DFT results

Within transition-state theory on optB88-vdW//r²SCAN+rVV10 (no better than guessing on published processes), the initial uptake of tetrakis(dimethylamido)hafnium after the inhibitor 3-hexyne (100 Pa; a full layer wherever it stays) on clean Ru(0001) vs. amorphous HfO<sub>2</sub> with 6.7 OH/nm² (precursor supplied at 10 Pa) (remark: r2SCAN+rVV10 missed its lab check on sticking probabilities; first steps on ideal surfaces, not a film's selectivity; one patch of a glass that a learned potential made; this approach missed its lab check on selectivity; uptake on Ru(0001) is rough) is found to have a base-10 logarithm of the uptake rate on Ru(0001) relative to HfO<sub>2</sub> at 150 °C of -20.9, a base-10 logarithm of the uptake rate on Ru(0001) relative to HfO<sub>2</sub> at 250 °C of -18.9 and a base-10 logarithm of the uptake rate on Ru(0001) relative to HfO<sub>2</sub> at 350 °C of -17.6.